Within harmonic transition-state theory on rev-vdW-DF2, the reaction RuCp2* → Ru(cyclo[CCHCHCHCH])(Cp)* + H* on Ru(10-11) (remark: this method missed its lab check on barriers; an adsorbate's ring lies on the surface, and has nearly left its metal) is found to have a log10 of the reverse rate constant in s⁻¹ at 300 °C, per site at unit coverages of -16.1.

Within harmonic transition-state theory on optB88-vdW//rev-vdW-DF2, the loss of one N atom from adsorbed N2O to the Rh(111) surface, leaving NO* and N*, at an oxygen precoverage of 9.9 atoms per nm² (periodic surface cell of 1.01 square nanometres) (remark: the same calculation in rev-vdW-DF2 missed its lab check on clean surfaces' barriers; the layer rearranges into a higher form than its reference, and a lower one may exist; the barrier may be far too high, as the path may not begin at the reactant's lowest pose; the search may have missed a lower arrangement of the layer; the saddle is mainly another motion than the bond's breaking) is found to have a log10 of the reverse rate constant in s⁻¹ at 300 °C, per site at unit coverages of 4.3.

the loss of one H atom from adsorbed CH3CH2I to the Mo(110) surface, leaving CH2CH2I* and H*, at an iodine precoverage of 5.3 atoms per nm² (periodic surface cell of 1.12 square nanometres) was studied in harmonic transition-state theory on RPBE//rev-vdW-DF2 (remark: the layer rearranges into a higher form than its reference, and a lower one may exist; the barrier may be too high, as the path starts above the reactants' lowest state; the saddle is mainly another motion than the bond's breaking; further bonds break past the saddle), where its log10 of the reverse rate constant in s⁻¹ at 300 °C, per site at unit coverages equals 11.4.

H2(ads) → 2 H(ads) on acac-covered Ir(211) (2.2 ligands nm⁻²) (1.82 nm² cell, acac: acetylacetonate) was studied in harmonic transition-state theory on RPBE//rev-vdW-DF2 (remark: the saddle is mainly another motion than the bond's breaking), where its log10 of the reverse rate constant in s⁻¹ at 300 °C, per site at unit coverages equals 5.4 and its log10 of the probability of reaction per impinging gas molecule at 300 °C, provided the layer does not block it equals -4.6.